Simulation summary

Task: estimate the HISS result for Rb2NaMnF6 in I4/mmm.
Answer: net spin moment 0.4 Bohr magnetons per atom

Q: What does HSE give for the Zn5SSe2Te2(010) surface in Cm (4.1-Å-thick slab)?
A: The computed band-gap energy is 3.4 eV.

Task: estimate the PET-OMAD-S (machine-learned potential) result for a germanium substitutional on antimony (site 1 of 2) in Sr8Sb5Te in I-4 (1 in every 10 substituted).
Answer: substitution energy 2.0 eV

Q: What does r2SCAN-L give for Sr2PtZn in Amm2?
A: The computed band-gap energy is 0.0 eV.